Calculated properties

Compound, Symmetry, Case, Method, Result
K₂Ga₂O₂TeS, Pmm2, -, SevenNet-0 (machine-learned potential), cell volume per atom 23.6 A^3/atom
SiSn, I-4, "+1.6% biaxial strain in the (001) plane, other dimensions held", BEEF-vdW, energy relative to the unstrained structure 5.339 meV/atom; average of the two in-plane principal stresses (tension taken as positive) 1.865 GPa